Computed values

We ran rSCAN on a neutral Al-on-B antisite in GaAlBN3 (space group Cmc21) (24-atom cell, from the pure elements) (remark: doubtful: it includes the strain energy of another functional's geometry) and found that its formation energy E$_f$ is -1.1 eV.

When a neutral Ba-on-Ca antisite (next to 3 Ba, 6 Ca and 3 Sr) in BaSr2Ca4 (space group P3m1) (28-atom cell, from the pure elements) is calculated with HSE06 hybrid DFT (remark: doubtful: it includes the strain energy of another functional's geometry), the formation energy E$_f$ is 0.0 eV.

When a neutral vacancy on the Bi sublattice (site 2 of 2) in Bi$_2$Se$_3$ (bismuth triselenide) (space group P-1) (30-atom cell, Bi-rich) is calculated with DFT (PBEsol), the formation energy E$_f$ is 3.7 eV.

We ran optB86b-vdW on a neutral Au interstitial in WAs2 (space group C2/m) (36-atom cell, W-rich) (remark: doubtful: it includes the strain energy of another functional's geometry) and found that its formation energy E$_f$ is 4.9 eV.

When neutral O in an interstitial position in CoCrP$_2$ (space group Pmc2$_1$) (32-atom cell, from the pure elements) is calculated with r2SCAN meta-GGA (remark: doubtful), the formation energy E$_f$ is 1.3 eV.

When a neutral vacancy on the Ir sublattice (13-fold site) in TaIr$_3$Al$_2$ (space group P4/mmm) (24-atom cell, from the pure elements) is calculated with optB86b-vdW (remark: doubtful: it includes the strain energy of another functional's geometry), the formation energy E$_f$ is 2.8 eV.

We ran DFT-LDA on neutral H in an interstitial position in MgO (magnesia) (space group Ibam) (48-atom cell, Mg-rich) (remark: doubtful: it includes the strain energy of another functional's geometry) and found that its formation energy E$_f$ is 1.7 eV.

We ran r2SCAN meta-GGA on a neutral vacancy on the P sublattice (next to 2 Ga and 2 In) in ordered In$_{0.75}$Ga$_{0.25}$P (space group P-4m2) (32-atom cell, from the pure elements) and found that its formation energy E$_f$ is 3.2 eV.

When a neutral vacancy on the B sublattice in CaRh$_2$B$_2$ (space group Fddd) (30-atom cell, from the pure elements) is calculated with r2SCAN meta-GGA, the formation energy E$_f$ is 1.7 eV.

When a neutral Sr vacancy in Sr2CaZn3Sn4 (space group P-4m2) (30-atom cell, from the pure elements) is calculated with r2SCAN meta-GGA, the formation energy E$_f$ is 3.2 eV.

We ran AM05 on a neutral Cr antisite on the vanadium site in V$_2$Cr$_3$ (space group I4/mmm) (25-atom cell, V-rich) (remark: doubtful: it includes the strain energy of another functional's geometry) and found that its formation energy E$_f$ is 0.3 eV.

When a neutral vacancy on the Pd sublattice (site 1 of 5) in MnPd$_{14}$Ag (space group P4/mmm) (32-atom cell, from the pure elements) is calculated with r²SCAN+rVV10 (remark: doubtful: it includes the strain energy of another functional's geometry), the formation energy E$_f$ is 1.6 eV.